DFT results

the CdSbO$_2$Cl (010) surface (space group No. 11) (d$_{slab}$ = 8.0 Å) was studied in DFT-r2SCAN, where its surface energy equals 0.49 J/m2. Within DFT-PBEsol, the SnLaMg (100) surface (space group No. 129) (d$_{slab}$ = 18.4 Å) is found to have a surface energy of 1.02 J/m2. The (110) surface of Sc5Ru4Rh (space group P4/mmm) (9.0 Å film) was studied in PET-OMat-S (machine-learned potential), where its surface energy equals 1.73 J/m2. Within DFT-r2SCAN, the AgAsO$_3$ (110) surface (space group No. 12) (d$_{slab}$ = 16.3 Å) (remark: doubtful: it includes the strain energy of another functional's geometry) is found to have a surface energy of 0.72 J/m2. Within DFT-PBEsol, the AlMo$_5$Nb$_6$ (001) surface (space group No. 71) (d$_{slab}$ = 20.3 Å) is found to have a surface energy of 2.91 J/m2. the CoAgRb$_2$Cl$_6$ (10$\bar{1}$0) surface (space group No. 164) (d$_{slab}$ = 17.8 Å) was studied in PBEsol+U (remark: doubtful: it includes the strain energy of another functional's geometry), where its surface energy equals 0.11 J/m2. the ScGdSi (100) surface (space group No. 139) (d$_{slab}$ = 8.3 Å) was studied in DFT-r2SCAN (remark: doubtful: it includes the strain energy of another functional's geometry), where its surface energy equals 1.32 J/m2. the SnGaAu$_4$Sb$_2$ (100) surface (space group No. 139) (d$_{slab}$ = 14.0 Å) was studied in DFT (LDA) (remark: doubtful: it includes the strain energy of another functional's geometry), where its surface energy equals 0.70 J/m2. the ZnCdMg$_2$O$_4$ (100) surface (space group No. 121) (d$_{slab}$ = 11.8 Å) was studied in DFT (LDA) (remark: doubtful: it includes the strain energy of another functional's geometry), where its surface energy equals 2.59 J/m2. Within DFT-r2SCAN, the TcKO$_3$ (001) surface (space group No. 11) (d$_{slab}$ = 19.6 Å) (remark: doubtful: it includes the strain energy of another functional's geometry) is found to have a surface energy of 0.13 J/m2. Within DFT-r2SCAN, the ZnAgY$_4$ (110) surface (space group No. 123) (d$_{slab}$ = 5.0 Å) is found to have a surface energy of 0.97 J/m2. the RhWNb$_6$ (100) surface (space group No. 139) (d$_{slab}$ = 11.4 Å) was studied in DFT-r2SCAN, where its surface energy equals 2.51 J/m2. the Ga$_3$NP$_2$ (010) surface (space group No. 44) (d$_{slab}$ = 5.5 Å) was studied in mBEEF (remark: doubtful: it includes the strain energy of another functional's geometry), where its surface energy equals 0.95 J/m2. the Nb$_2$Hf$_2$C$_3$ (001) surface (space group No. 12) (d$_{slab}$ = 16.0 Å) was studied in PET-OMat-S (machine-learned potential), where its surface energy equals 1.94 J/m2. Within PET-OMAD-S+D3(BJ) (machine-learned potential), the HgCs$_2$ClBr$_3$ (100) surface (space group No. 71) (d$_{slab}$ = 13.6 Å) is found to have a surface energy of 0.27 J/m2. Within vdW-DF-C09, the BiSn$_5$Se$_6$ (010) surface (space group No. 12) (d$_{slab}$ = 12.4 Å) (remark: doubtful: it includes the strain energy of another functional's geometry) is found to have a surface energy of 0.56 J/m2. the HgCu$_2$GeSSe$_3$ (010) surface (space group No. 8) (d$_{slab}$ = 8.0 Å) was studied in DFT (LDA) (remark: doubtful: it includes the strain energy of another functional's geometry), where its surface energy equals 0.63 J/m2. the AlIrLa (10$\bar{1}$0) surface (space group No. 189) (d$_{slab}$ = 18.3 Å) was studied in DFT-PBEsol, where its surface energy equals 1.26 J/m2. Within sX-LDA, the (010) surface of Cs2NH5 (space group Cm) (4.4 Å film) (remark: doubtful: it includes the strain energy of another functional's geometry) is found to have a surface energy of 0.16 J/m2. Within DFT-HSE06, the SnIn$_2$Rh$_2$ (101) surface (space group No. 127) (d$_{slab}$ = 11.4 Å) (remark: doubtful: it includes the strain energy of another functional's geometry) is found to have a surface energy of 1.20 J/m2. the GaIn$_4$As$_5$ (100) surface (space group No. 82) (d$_{slab}$ = 14.2 Å) was studied in WC (remark: doubtful: it includes the strain energy of another functional's geometry), where its surface energy equals 0.80 J/m2. Within AM05, the AuLiS$_2$ (100) surface (space group No. 12) (d$_{slab}$ = 10.1 Å) is found to have a surface energy of 0.24 J/m2. Within vdW-DF2, the Zr$_4$C$_2$SbS (11$\bar{2}$0) surface (space group No. 187) (d$_{slab}$ = 5.1 Å) (remark: doubtful: it includes the strain energy of another functional's geometry) is found to have a surface energy of 1.61 J/m2. Within MACE-MPA-0 (machine-learned potential), the Ir$_5$Fe (010) surface (space group No. 8) (d$_{slab}$ = 5.4 Å) is found to have a surface energy of 2.79 J/m2.